DLPNO-CCSD(T)/CBS//B3LYP-D4 plus ωB97M-V/SMD solvation gives the aqueous cleavage of the Si-Si bond of SiH2(OH)-SiH2PH2 (a cluster model of phosphorus-doped silicon) by HF2⁻ (associative attack at 1 molar etchant, with 3 more water molecules included explicitly) (remark: this method missed its lab check; the change with temperature is unreliable) a log10 of the per-bond transition state theory rate in s⁻¹ at 80 °C in 1 M etchant of 0.0.